compound  space group  case  theory  remark  result
cubic LiPd2Mn  Fm-3m, no. 225  neutral Pd vacancy, 32-atom supercell  PBEsol  -  mean radial shift ⟨Δr⟩ of the defect's first neighbours (negative if inward) -0.077 angstrom; maximum host-atom displacement 0.096 angstrom
orthorhombic ordered Si0.5Ge0.25Sn0.25  Pmm2, no. 25  neutral Sn-on-Si antisite (next to 2 Si and 2 Sn), biaxially strained by +2% in the (001) plane (tetragonal {001}), cell of 32 atoms  LDA  -  mean radial shift ⟨Δr⟩ of the defect's first neighbours (negative if inward) 0.163 angstrom; maximum host-atom displacement 0.164 angstrom
orthorhombic ordered Sc0.75In0.25N  Cmmm, no. 65  neutral N vacancy (next to 1 In and 5 Sc), 32-atom supercell  PBEsol  -  mean radial shift ⟨Δr⟩ of the defect's first neighbours (negative if inward) 0.045 angstrom; maximum host-atom displacement 0.225 angstrom
tetragonal Ta2Se  P4/nmm, no. 129  neutral Se vacancy, 24-atom supercell  r2SCAN+D3(BJ)  -  mean radial shift ⟨Δr⟩ of the defect's first neighbours (negative if inward) -0.036 angstrom; maximum host-atom displacement 0.078 angstrom
O3-type sodium thiochromite  -  neutral Na vacancy, 28-atom supercell  r2SCAN  -  mean radial shift ⟨Δr⟩ of the defect's first neighbours (negative if inward) 0.011 angstrom; maximum host-atom displacement 0.080 angstrom
trigonal ordered In0.25Ga0.75Se0.75S0.25  P3m1, no. 156  neutral Ga vacancy (next to 1 Ga and 3 Se), 32-atom supercell  PBE+D3(BJ)  -  mean radial shift ⟨Δr⟩ of the defect's first neighbours (negative if inward) -0.290 angstrom; maximum host-atom displacement 1.368 angstrom
filled skutterudite Fe4LaSb12  -  neutral Fe vacancy, 34-atom supercell  PBE  -  mean radial shift ⟨Δr⟩ of the defect's first neighbours (negative if inward) 0.005 angstrom; maximum host-atom displacement 0.025 angstrom
rhombohedral ordered ZnS0.5Se0.5  R3m, no. 160  neutral S-on-Zn antisite (next to 1 S and 3 Se), 28-atom supercell  PBEsol  -  mean radial shift ⟨Δr⟩ of the defect's first neighbours (negative if inward) 0.107 angstrom; maximum host-atom displacement 0.307 angstrom
trigonal In6PAs3Sb2  P3m1, no. 156  neutral In vacancy (site 5 of 6), 36-atom supercell  PBE  -  mean radial shift ⟨Δr⟩ of the defect's first neighbours (negative if inward) -0.345 angstrom; maximum host-atom displacement 0.695 angstrom
trigonal ordered WS0.5Se1.5  P-3m1, no. 164  neutral W vacancy (next to 6 Se), 36-atom supercell  rev-vdW-DF2  -  mean radial shift ⟨Δr⟩ of the defect's first neighbours (negative if inward) -0.037 angstrom; maximum host-atom displacement 0.047 angstrom
orthorhombic InAlSc4N6  Cmmm, no. 65  neutral Al-on-Sc antisite (site 1 of 2), 24-atom supercell  PBE  -  mean radial shift ⟨Δr⟩ of the defect's first neighbours (negative if inward) -0.068 angstrom; maximum host-atom displacement 0.138 angstrom
tetragonal LaAlO3 (lanthanum aluminium oxide)  I4/mcm, no. 140  neutral Al vacancy, 40-atom supercell  PBE  -  mean radial shift ⟨Δr⟩ of the defect's first neighbours (negative if inward) 0.125 angstrom; maximum host-atom displacement 0.168 angstrom
IrNiSi2  Pmm2  neutral Ir vacancy, 32-atom cell  PBEsol  -  mean radial shift ⟨Δr⟩ of the defect's first neighbours (negative if inward) -0.060 angstrom; maximum host-atom displacement 0.108 angstrom
spinel cadmium gallium oxide  -  neutral Ga-on-Cd antisite, 28-atom supercell  PBEsol  -  mean radial shift ⟨Δr⟩ of the defect's first neighbours (negative if inward) -0.201 angstrom; maximum host-atom displacement 0.204 angstrom
B20 cobalt monosilicide  -  neutral Co vacancy, 32-atom supercell  PBE  -  mean radial shift ⟨Δr⟩ of the defect's first neighbours (negative if inward) -0.035 angstrom; maximum host-atom displacement 0.093 angstrom
hexagonal WSTe  P-6m2, no. 187  neutral W vacancy (next to 6 S), 36-atom supercell  r2SCAN+rVV10  -  mean radial shift ⟨Δr⟩ of the defect's first neighbours (negative if inward) 0.195 angstrom; maximum host-atom displacement 0.232 angstrom
L12 In3Sc  -  neutral In vacancy, 32-atom supercell  PBEsol  -  mean radial shift ⟨Δr⟩ of the defect's first neighbours (negative if inward) -0.061 angstrom; maximum host-atom displacement 0.136 angstrom
CuAl7  C2/m  neutral Cu-on-Al antisite (site 2 of 4), 32-atom cell  r2SCAN  -  mean radial shift ⟨Δr⟩ of the defect's first neighbours (negative if inward) -0.033 angstrom; maximum host-atom displacement 0.086 angstrom
rhombohedral ordered W0.25Mo0.75  R-3m, no. 166  neutral Mo vacancy, 32-atom supercell  PBEsol  -  mean radial shift ⟨Δr⟩ of the defect's first neighbours (negative if inward) -0.015 angstrom; maximum host-atom displacement 0.030 angstrom
CuPt-ordered In0.5Ga0.5As  R3m, no. 160  neutral As vacancy (next to 3 Ga and 1 In), 28-atom supercell  PBEsol  -  mean radial shift ⟨Δr⟩ of the defect's first neighbours (negative if inward) -0.154 angstrom; maximum host-atom displacement 1.062 angstrom
monoclinic LiH2N  C2, no. 5  neutral N vacancy, 32-atom supercell  r2SCAN  doubtful: the result may have an error that comes from the set-up or the analysis  mean radial shift ⟨Δr⟩ of the defect's first neighbours (negative if inward) -0.469 angstrom
tetragonal Ti3Sr2BaO9  P4/mmm, no. 123  neutral Ba-on-Sr antisite, 30-atom supercell  PBEsol  -  mean radial shift ⟨Δr⟩ of the defect's first neighbours (negative if inward) 0.027 angstrom; maximum host-atom displacement 0.049 angstrom
monoclinic TaTiSi4  P21/m, no. 11  neutral Ti vacancy, 24-atom supercell  r2SCAN  -  mean radial shift ⟨Δr⟩ of the defect's first neighbours (negative if inward) -0.091 angstrom; maximum host-atom displacement 0.140 angstrom
monoclinic ordered Sb2Se0.5Te2.5  C2/m, no. 12  neutral Sb vacancy (next to 3 Se and 3 Te), 30-atom supercell  PBE+D3(BJ)  -  mean radial shift ⟨Δr⟩ of the defect's first neighbours (negative if inward) -0.021 angstrom; maximum host-atom displacement 0.155 angstrom